First-principles data

Within HSE06 on r²SCAN geometries (VASP), interstitial Cu at the intrinsic stacking fault on (111) in InAs (F-43m) (charge +1, relative to its lowest site in the bulk on the polar fault's lower-energy side) (remark: not checked against measurements; uncertain by about 0.005 eV from the potential step across the fault) is found to have a site energy at 0.3 Å from the fault center toward the anion face, next to 3 As of 0.002 eV. Within r²SCAN (VASP), Te substituting for Si at an intrinsic stacking fault (ISF) on (111) in SiC (silicon carbide) (No. 216) (charge state 0, relative to its bulk site) (remark: not checked against measurements; the charge may not stay on the guest; a lower structure may be missing) is found to have an E_seg (hexagonal stacking, 0.3 Å from the fault midplane toward the cation face) of 0.717 eV, a relative energy of the site in a hexagonally stacked layer 2.2 Å from the fault centre towards the anion-terminated face of 0.438 eV, a relative energy of the site with local cubic stacking 2.8 Å from the fault midplane on the cation-face side of 0.492 eV, a segregation energy E_seg (negative if favorable) in locally cubic stacking, 4.7 Å from the fault center on the anion-face side of 0.301 eV and a segregation energy E_seg (negative if favorable) in locally cubic stacking, 12.3 Å from the fault center on the anion-face side of 0.008 eV. Within PBEsol on rescaled r²SCAN geometries (VASP), Mg substituting for In at an intrinsic stacking fault (ISF) on (111) in InSb (indium antimonide) (No. 216) (q = -1, with respect to the same defect in the bulk on the polar fault's low-energy side) (remark: not checked against measurements; uncertain by about 0.005 eV from the potential step across the fault) is found to have an E_seg (hexagonal stacking, 0.5 Å from the fault midplane toward the cation face) of -0.002 eV and a relative energy of the site in a hexagonally stacked layer 3.3 Å from the fault centre towards the anion-terminated face of -0.011 eV. Within HSE06 on r²SCAN geometries (VASP), Ge substituting for Ga at the (111) coherent twin boundary in GaP (gallium phosphide) (No. 216) (rotation twin, q = +1, ΔE = E(defect at twin) − E(defect in bulk on the polar fault's lower-energy side)) (remark: not checked against measurements; uncertain by about 0.005 eV from the potential step across the fault) is found to have a relative energy of the site in a hexagonally stacked layer 1.2 Å from the fault centre towards the anion-terminated face of 0.006 eV and a relative energy of the site with local cubic stacking 2.0 Å from the fault midplane on the cation-face side of -0.005 eV. Ti substituting for Ga at the (111) coherent twin boundary in GaAs (gallium arsenide) (No. 216) (rotation twin, q = +1, ΔE = E(defect at twin) − E(defect in bulk on the polar fault's lower-energy side)) was studied in PBEsol on rescaled r²SCAN geometries (VASP) (remark: not checked against measurements; uncertain by about 0.005 eV from the potential step across the fault), where its relative energy of the site in a hexagonally stacked layer 1.2 Å from the fault centre towards the anion-terminated face equals -0.080 eV and its relative energy of the site with local cubic stacking 2.0 Å from the fault midplane on the cation-face side equals -0.048 eV. Sn on Ge's site at the I3 (T2) stacking fault on (0001) in Ge (P63/mmc) (charge 0, relative to its site in the bulk) was studied in HSE06 on r²SCAN geometries (VASP) (remark: not checked against measurements), where its E_seg (hexagonal stacking, 1.2 Å from the fault midplane) equals 0.010 eV and its segregation energy in a cubic-stacked layer 2.1 Å from the fault centre equals 0.026 eV. Within r²SCAN (VASP), Te_Si at the (111) extrinsic stacking fault in Si (silicon) (No. 227) (charge state 0, relative to its bulk site) (remark: not checked against measurements) is found to have a segregation energy in a cubic-stacked layer 1.2 Å from the fault centre of -0.046 eV, an E_seg (hexagonal stacking, 2.0 Å from the fault midplane) of 0.054 eV, an E_seg (hexagonal stacking, 4.3 Å from the fault midplane) of 0.029 eV, a segregation energy in a cubic-stacked layer 5.1 Å from the fault centre of -0.092 eV and a segregation energy in a cubic-stacked layer 13.8 Å from the fault centre of 0.006 eV. Sc substituting for Ga at the (110) antiphase boundary in GaSb (gallium antimonide) (No. 216) (charge state 0, relative to its bulk site) was studied in HSE06 on r²SCAN geometries (VASP) (remark: not checked against measurements), where its E_seg (1.0 Å from the fault midplane, coordinated by 1 Ga + 3 Sb) equals 0.531 eV and its site energy at 3.3 Å from the fault center with 4 Sb neighbors equals -0.033 eV.